DFT results

Zn2SnSiP4 in I-4, #82, p-type carriers by r2SCAN + spin-orbit coupling => S (600 K, doping 1e+18 cm⁻³) 649 uV/K, S (600 K, doping 1e+19 cm⁻³) 451 uV/K, S (600 K, doping 1e+20 cm⁻³) 261 uV/K, S (600 K, doping 1e+21 cm⁻³) 98 uV/K